Calculated properties

r2SCAN+rVV10 run on one Cr atom on free-standing monolayer 1H-MoS2 with O in place of both S atoms of one column (remark: not checked against measurements; the path crosses beside the opening; assumes that the spin changes freely) finished: trans-sheet penetration energy barrier measured from the as-landed position = 2.94 eV
RPBE on r2SCAN+rVV10 geometries run on lone manganese atom on a free-standing one-layer 1T-PtS2 membrane with two S vacancies, one in each face and as near each other as possible (remark: not checked against measurements; the empty opening is metastable; a trap on the path costs more to leave; leaving the opening costs more) finished: trans-sheet penetration energy barrier measured from the as-landed position = 0.94 eV
r2SCAN+rVV10 run on one Mn atom on free-standing monolayer 1T-ZrS2 with two S vacancies, one in each face and as close as they can be (remark: not checked against measurements; the empty opening is metastable) finished: trans-sheet penetration energy barrier measured from the as-landed position = 1.65 eV
rev-vdW-DF2 on r2SCAN+rVV10 geometries run on isolated Cr atom on defective free-standing ML 1T-PtSe2 (one V_Se, upper Se sublayer) (remark: not checked against measurements) finished: energy barrier for penetration through the sheet from above, measured from the landing site = 1.93 eV, Ea for penetration of the sheet from below, from the landing site = 0.19 eV
r2SCAN+rVV10 run on one Ir adatom on freestanding monolayer h-BN with a ring vacancy of six atoms whose 6 edge atoms each bear one H (remark: not checked against measurements; the top is a crossing of two electronic states; a trap on the path costs more to leave; assumes that the spin changes freely; leaving the opening costs more) finished: trans-sheet penetration energy barrier measured from the as-landed position = 0.01 eV
HSE06+rVV10 on r2SCAN+rVV10 geometries run on one Pt atom on free-standing monolayer 1T-TiS2 with one S vacancy in the upper face (remark: not checked against measurements) finished: energy barrier for penetration through the sheet from above, measured from the landing site = 2.06 eV, Ea for penetration of the sheet from below, from the landing site = 1.46 eV
rev-vdW-DF2 on r2SCAN+rVV10 geometries run on single Na adatom on a free-standing pristine 1T-ZrS2 monolayer (remark: not checked against measurements; may not be converged) finished: trans-sheet penetration energy barrier measured from the as-landed position = 4.44 eV
rev-vdW-DF2 on r2SCAN+rVV10 geometries run on single Pt atom on unsupported 1H-phase MoS2 monolayer with a Mo vacancy and three of the S atoms bonded to it also missing, cut from the upper face (remark: not checked against measurements; a trap on the path costs more to leave; from below, a trap on the path costs more to leave; leaving the opening costs more) finished: energy barrier for penetration through the sheet from above, measured from the landing site = 0.06 eV, Ea for penetration of the sheet from below, from the landing site = 0.53 eV
RPBE-D3(0) on r2SCAN+rVV10 geometries run on one N atom + pristine 1L-WS2 (1H phase, no substrate) (remark: r2SCAN+rVV10 missed the one such barrier measured; bonds of the sheet break open; a trap on the path costs more to leave; the atom probably desorbs more easily than it passes; partly strain, at r2SCAN+rVV10's lattice constant) finished: energy barrier from its landing spot through the sheet to the opposite side = 1.69 eV
r2SCAN+rVV10 run on one Fe atom on free-standing pristine monolayer GaSe (remark: not checked against measurements; a trap on the path costs more to leave) finished: trans-sheet penetration energy barrier measured from the as-landed position = 0.05 eV
HSE06+rVV10 on r2SCAN+rVV10 geometries run on one V atom on a free-standing octahedral (1T) HfS2 monolayer missing one S atom from its upper face (remark: not checked against measurements; assumes that the spin changes freely) finished: energy barrier for penetration through the sheet from above, measured from the landing site = 2.19 eV, Ea for penetration of the sheet from below, from the landing site = 2.22 eV
rev-vdW-DF2 on r2SCAN+rVV10 geometries run on Hf adatom on a free-standing 1H-WSe2 monolayer with a V_Se2 column vacancy (top and bottom Se of the same column missing) (remark: not checked against measurements; leaving the opening costs more) finished: trans-sheet penetration energy barrier measured from the as-landed position = 3.06 eV